- Ru(10-15) with adsorbed CHCOH: rev-vdW-DF2 ΔE_ZPE upon adsorption 0.02 eV, net QTAIM charge on the adsorbate -0.63 e, work function shift on adsorption at 1 adsorbate per 1.35 nm² -0.16 eV, highest harmonic wavenumber of the adsorbate 3624 1/cm